Within GGA-PBEsol, TaV2N3 (space group P-6m2) is found to have an elastic stiffness coefficient c44 of 261.5 GPa, a Poisson's ratio νH in the Hill approximation of 0.203, a vL (polycrystal) of 8.451 km/s, a transverse elastic wave velocity in the polycrystal of 5.157 km/s and an elastic Debye temperature θD of 809.7 K.